Calculated properties

r²SCAN+U predicts that KUPuBr6 in P-31c has a calculated least direct gap of 0.86 eV and a calculated band gap with spin-orbit coupling of 0.57 eV.
r2SCAN predicts that Sc6SbAs3S2 in C2/m has a states at Fermi level with spin-orbit coupling of 0.31 per eV per atom.
r2SCAN gives BaIr12B6 in R-3m a permittivity at 633 nm (ε1) of 2.1 and a permittivity at 633 nm (ε2) of 25.
r2SCAN gives Na2FeSe2 in Ibam a mean Bader charge (Na) of 0.85 e, a mean Bader charge (Fe) of 0.81 e and a mean Bader charge (Se) of -1.25 e.
r2SCAN predicts that LaCoCuAl5 in Imm2 has a wavelength (dip in reflectance) of 750 nm and a reflectance (dip in reflectance) of 52 %.
r2SCAN predicts that SrRhIrGa2 in I-4m2 has a states at the Fermi level of 0.20 per eV per atom.
r²SCAN+U predicts that Sr4Fe3O10 in P-1 has a calculated band gap of 0.22 eV.
r2SCAN gives Co2FeGe in P4/mmm an interband ε2 (0.5 eV) of 22, an interband ε2 (0.75 eV) of 12, an interband ε2 (1 eV) of 10, an interband ε2 (1.25 eV) of 15, an interband ε2 (1.5 eV) of 19 and an interband ε2 (2 eV) of 29.
r2SCAN gives LuCu6O8 in Fm-3m a colour CIELAB (L*) of 52, a colour CIELAB (a*) of 5, a colour CIELAB (b*) of -1 and a colour CIELAB (C*) of 5.
HSE06 gives CaMg2S3 in P-3m1 a calculated least direct gap of 4.49 eV and a calculated band gap with spin-orbit coupling of 3.86 eV.
r2SCAN gives Au3In in I4/mmm an electrons per atom (filled shells, Au 5d) of 9.7, a band centre from the Fermi level (filled shells, Au 5d) of -4.69 eV, an electrons per atom (filled shells, In 5s) of 1.3, a band centre from the Fermi level (filled shells, In 5s) of -6.15 eV, an electrons per atom (filled shells, In 5p) of 2.4 and a band centre from the Fermi level (filled shells, In 5p) of -4.26 eV.
r2SCAN predicts that Sr2IrPd3As4 in P-4m2 has a magnetic moment of 0.02 μB/atom.
r2SCAN gives Pd2Ag4Au5 in C2/m a plasma frequency of 6.40 eV, a rms Fermi velocity of 9.70 ×10⁵ m/s, a resistivity times mean free path of 11.9 ×10⁻¹⁶ Ω m², a lowest plasma frequency of 5.23 eV, a highest plasma frequency of 7.62 eV and a resistivity times mean free path along best axis of 8.17 ×10⁻¹⁶ Ω m².
r2SCAN predicts that Mg2Ag3Ga in Cmmm has a nearest neighbours (Mg–Ag) of 2.81 Å and a nearest neighbours (Ag–Ga) of 2.83 Å.
r²SCAN+rVV10 gives Ca2LaInSe4 in P2/m a formation energy of -1.87 eV/atom.
r2SCAN predicts that BaSrPd4Si2 in P-6m2 has a states at the Fermi level of 0.49 per eV per atom.